First-principles data

Compound; Space group; Case; Method; Remark; Result
SrMgAu(001) surface; Pnma; 17.8 Å thin film; DFT-LDA; -; workfunction 1.8 eV
gallium orthotantalate (GaTaO₄); Pna2₁; (010) slab, 4.6 Å thin film; GGA-PBEsol; -; electron affinity (EA) 4.7 eV
HfRuNiZn; Pmmm; Li substituting for Ni, 1 in 8; r²SCAN; -; D(E) averaged from about 0.4 eV below to about 0.4 eV above EF 0.316 states/eV per atom
La₆Sb₂AsTe₃; P1̄; Ba atom occupying a La lattice site (next to 2 As, 1 Sb and 3 Te), 1-in-18 replacement; r²SCAN; -; D(E) averaged from about 0.4 eV below to about 0.4 eV above EF 0.419 states/eV per atom
Ru2Co; P-3m1; (0001) surface, 18.9 Å film; r²SCAN; doubtful; workfunction 5.2 eV
FrMnCl₃; P6₃/mmc; Al atom occupying a Mn lattice site, 1-in-6 replacement; HSE; -; "calculated maximum bandgap in the neighbourhood of the Fermi energy 3.314 eV; calculated electronic gap between occupied and empty levels 0.397 eV; total spin magnetic moment of the cell 24 Bohr magnetons; largest local spin magnetic moment μ_spin 4.489 Bohr magnetons"
YbAg₂Si₂(100) surface; I4/mmm; 4.1 Å thin film; PET-OMat-S (machine-learned potential); -; surface formation energy 1.1 J m-2
SrRhCoSi₂; I4̄m2; -; HISS; -; D(E) averaged from about 0.2 eV below to about 0.2 eV above EF 0.202 states/eV per atom
Ba₃ScNb₂O₉; P3̄m1; neutral vacancy on the Nb sublattice, 30-atom simulation cell; HSE; -; D(E) averaged from about 0.4 eV below to about 0.4 eV above EF 0.400 states/eV per atom
Ag4Al3; Fmmm; -; GGA-PBEsol; -; "a 4.769 Å; b 4.781 Å; c-axis length 19.78 Å; density ρ 7.548 g/cm³; mean nearest-neighbor separation 2.711 Å; average distance from Ag to its 10 nearest neighbors 2.794 Å"
cupric selenate (CuSeO₄); C2/c; Ta atom occupying a Se lattice site, 1-in-6 replacement; N12; -; "total spin magnetic moment of the cell 5 Bohr magnetons; largest local spin magnetic moment μ_spin 0.564 Bohr magnetons"
Nb₆RuIn; Pm3̄; Au atom occupying a Ru lattice site, 1-in-4 replacement; r²SCAN+SOC; -; substitutional energy 0.4 eV
AgMnInTe₃; P1; Se atom occupying a Te lattice site (next to 1 Ag, 1 In and 2 Mn), 1-in-18 replacement; r²SCAN; -; "total spin magnetic moment of the cell 0.000 Bohr magnetons; largest local spin magnetic moment μ_spin 4.465 Bohr magnetons"
Ta2Ga; I4/mmm; -; r²SCAN; -; D(E) averaged from about 0.4 eV below to about 0.4 eV above EF 0.744 states/eV per atom
FePt₂(001) surface; I4/mmm; 5.7 Å thin film; GGA-PBEsol; -; "D(E) averaged from about 0.2 eV below to about 0.2 eV above EF 0.827 states/eV per atom; degree of spin polarisation around EF -23.55 %; largest local spin magnetic moment μ_spin 3.042 Bohr magnetons; MCA energy (positive for easy-axis anisotropy) 3.296 meV/atom; E_MCA/A of the film (> 0 for easy axis) 21.40 mJ/m²; orbital magnetic moment of the most magnetic element 0.020 Bohr magnetons"
CaNi₄Ga₈; C2/m; Ge atom occupying a Ga lattice site (site 3 of 4), 1-in-16 replacement; DFT-LDA; -; D(E) averaged from about 0.4 eV below to about 0.4 eV above EF 0.379 states/eV per atom
Mg₃WPt₁₂; P4/mmm; Sn atom occupying a Mg lattice site (site 1 of 2), 1-in-6 replacement; DFT-LDA; doubtful: it includes the strain energy of another functional's geometry; substitutional energy 0.6 eV
Zn₂Y₃InGe₂N₈; C2; -; r²SCAN; -; "density ρ 5.550 g/cm³; mean nearest-neighbor separation 1.996 Å; a 6.961 Å; b 9.531 Å; c-axis length 6.941 Å; conventional unit-cell parameter β 90.11 °"
Mg₅In; Amm2; -; r²SCAN; -; D(E) averaged from about 0.2 eV below to about 0.2 eV above EF 0.369 states/eV per atom
Zr₂ZnIn(100) surface; I4/mmm; 4.3 Å thin film; BEEF-vdW; doubtful: it includes the strain energy of another functional's geometry; surface formation energy 1.4 J m-2
willemite (zinc orthosilicate); -; -; GGA-PBEsol; -; electron effective mass 0.37 m_e
Sc3NiCu2; Cmmm; (010) surface, 20.2 Å film; HSE; doubtful: it includes the strain energy of another functional's geometry; surface formation energy 1.4 J m-2
Ag₂Zn₃Ga₂; C2/m; -; HSE; -; D(E) averaged from about 0.2 eV below to about 0.2 eV above EF 0.250 states/eV per atom
CdHg₄Se₂Te₃(100) surface; I4̄m2; 4.5 Å thin film; MACE-MPA-0 (machine-learned potential); -; surface formation energy 0.1 J m-2
IrZnGa₄; I4/mcm; -; r²SCAN; -; D(E) averaged from about 0.4 eV below to about 0.4 eV above EF 0.400 states/eV per atom
WRh₃Al₂(101) surface; P4/mmm; 11.0 Å thin film; r²SCAN+SOC; -; D(E) averaged from about 0.2 eV below to about 0.2 eV above EF 0.436 states/eV per atom
copper zinc tin sulphide (Cu₂ZnSnS₄); I4̄2m; Re atom occupying a Sn lattice site, 1-in-5 replacement; HSE; -; "calculated maximum bandgap in the neighbourhood of the Fermi energy 1.025 eV; calculated electronic gap between occupied and empty levels 1.025 eV; total spin magnetic moment of the cell 1 Bohr magnetons; largest local spin magnetic moment μ_spin 0.554 Bohr magnetons"
Ag₂CdGeSeTe₃(010) surface; Cm; 8.8 Å thin film; PBEsol+D3; -; calculated Eg 0.7 eV
LaY₂In₃Te₆; C2/m; Bi atom occupying a Te lattice site (site 2 of 2), 1-in-18 replacement; r²SCAN+SOC; doubtful: it includes the strain energy of another functional's geometry; substitutional energy 1.7 eV
Ti₃CuZn₂(110) surface; P4/mmm; 3.9 Å thin film; GGA-PBEsol; -; D(E) averaged from about 0.2 eV below to about 0.2 eV above EF 1.980 states/eV per atom
Si2N2O; Cmc21; Rh substituting for Si, 1 in 12; AM05; doubtful: it includes the strain energy of another functional's geometry; substitutional energy 7.8 eV
Sn₄SbAs₂; I4̄2m; -; r²SCAN+D3(BJ); -; D(E) averaged from about 0.2 eV below to about 0.2 eV above EF 0.318 states/eV per atom